First-principles data

Q: What does MACE-MPA-0 (machine-learned potential) give for Bi5Sb7 (Cm)?
A: The shear modulus (Hill average) is 12.74 GPa, the Young's modulus (Hill average) is 33.87 GPa, the Poisson's ratio (Hill average) is 0.329, the longitudinal speed of sound in a polycrystal is 2.561 km/s, the transverse speed of sound in a polycrystal is 1.292 km/s and the elastic Debye temperature is 132.6 K.